| Compound | Case | Method | Remark | Result |
|---|---|---|---|---|
| pristine W(110) | C atom (in C6H6N; bonded to H and 2 C, and to W of the surface; C-C 1.46 to 1.47 Å, C-surface W 2.18 Å; one of 3 alike) of the adsorbed product of the step aniline → NHPh* + H* (aniline dissociates at a bond to H), adsorption density 0.88 nm⁻² | r2SCAN+rVV10 | the product may have lower forms | bonded C–H distance 1.08 Å; height z (z = 0 at the top heavy atom of the adsorbate-free surface) 2.3 Å |
| α-cristobalite SiO2(101) with 2.4 OSiMe3 and 2.4 OH per nm² | surface C atom (bonded to 3 H, and to C of the adsorbate; 2.0 Å below the adsorbate-free surface's top heavy atom) beside reacted hexafluorobutadiene (turned into C5H3F6 (with CH3 from the slab, on Si)), coverage 0.61 per nm² | r2SCAN+rVV10 | one of several forms of this termination; other products may be lower | bonded C–H distance 1.09 Å; C–C bond distance to the adsorbed species 1.50 Å |
| Ru(0001) surface with a 1/4 ML p(2×2) oxygen adlayer in hcp hollow sites | C atom (in C9H9O3Ru; bonded to 2 H and C, and to Ru of the surface) of the adsorbed product of the step Ru(dmbd)(CO)3 → C9H9O3Ru* + H* (Ru(dmbd)(CO)3 dissociates at a C-H bond of one of the diene's methyls; dmbd = 2,3-dimethylbutadiene), adsorption density 0.99 nm⁻² | r2SCAN+rVV10 | the product may have lower forms | bonded C–H distance 1.09 Å; d_C-C 1.47 Å; C–Ru bond length to the surface 2.26 Å; height z (z = 0 at the top heavy atom of the adsorbate-free surface) 1.1 Å |
| pristine Ir(111) | C atom (bonded to H and 2 C, and to Ir of the surface; C-C 1.48 to 1.52 Å, C-surface Ir 2.12 Å; one of 3 alike) of intact adsorbed CpH, adsorption density 0.98 nm⁻² | r2SCAN+rVV10 | - | bonded C–H distance 1.09 Å; height z (z = 0 at the top heavy atom of the adsorbate-free surface) 2.1 Å |
| pristine Mo(110) | C atom (in C8H13Pt; bonded to H and 2 C, and to 2 Mo of the surface) of the adsorbed product of the step Pt(MeCp)Me3 → Pt(MeCp)Me2* + Me*, adsorption density 0.89 nm⁻² | r2SCAN+rVV10 | the product may have lower forms | bonded C–H distance 1.09 Å; C-C bond length (min) 1.50 Å; longest C–C bond length 1.53 Å; distance from C to the nearest surface Mo atom 2.26 Å; longest C–Mo(surf) bond length 2.41 Å; height z (z = 0 at the top heavy atom of the adsorbate-free surface) 2.0 Å |
| a-InGaZnO4 with OH coverage of 6.9 nm⁻² | C atom (bonded to 2 H, C and S) of intact adsorbed EtSH, adsorption density 0.86 nm⁻² | r2SCAN+rVV10 | one small patch, and a learned potential made the glass; the surface is metastable, as it has a lower form | bonded C–H distance 1.09 Å; d_C-C 1.52 Å; bonded C–S distance 1.83 Å; height z (z = 0 at the top heavy atom of the adsorbate-free surface) 1.3 Å |
| adsorbate-free Si(100) with buckled Si-Si dimers in a p(2×2) arrangement | C atom (bonded to H, 2 C and Mg; one of 4 alike) of intact adsorbed MgCp2, adsorption density 0.85 nm⁻² | r2SCAN+rVV10 | partly dissociated, with a bond stretched by over 18% | bonded C–H distance 1.08 Å; C-C bond length (min) 1.38 Å; longest C–C bond length 1.47 Å; bonded C–Mg distance 2.45 Å; height z (z = 0 at the top heavy atom of the adsorbate-free surface) 2.2 Å |
| hydroxylated monoclinic HfO2(-111) surface (2.3 terminal OH/nm², 2.3 bridging OH/nm²) | C atom (in C4H10Al; bonded to 2 H, C and Al; C-C 1.54 Å, C-Al 1.97 Å) of the adsorbed product of the step O-H* + AlEt3 → O-AlEt2* + C2H6, adsorption density 0.76 nm⁻² | r2SCAN+rVV10 | the product may have lower forms | bonded C–H distance 1.10 Å; height z (z = 0 at the top heavy atom of the adsorbate-free surface) 2.1 Å |
| clean AlN(10-10) | C atom (bonded to H and 2 C; one of 5 alike) of intact adsorbed aniline, adsorption density 1.08 nm⁻² | r2SCAN+rVV10 | - | bonded C–H distance 1.08 Å; d_C-C 1.39 Å; height z (z = 0 at the top heavy atom of the adsorbate-free surface) 3.0 Å |
| bare α-Al2O3(0001) | C atom (in CH3Zn; bonded to 3 H and Zn) of reacted ZnMe2 (split into CH3Zn (on O) and CH3 (on Al)), coverage 0.73 per nm² | r2SCAN+rVV10 | other products may be lower | bonded C–H distance 1.09 Å; bonded C–Zn distance 1.92 Å; height z (z = 0 at the top heavy atom of the adsorbate-free surface) 3.2 Å |
| gaseous acetone | C atom (bonded to 3 H and C; one of 2 alike), one molecule in free space | r2SCAN+rVV10 | - | bonded C–H distance 1.09 Å; d_C-C 1.51 Å |